{"formula": "ordered Sn0.125Ge0.875Se", "sg": "Cm", "xc": "r2SCAN+rVV10", "mixing enthalpy with respect to Pnma SnSe and Pnma GeSe [meV/atom]": 3.500}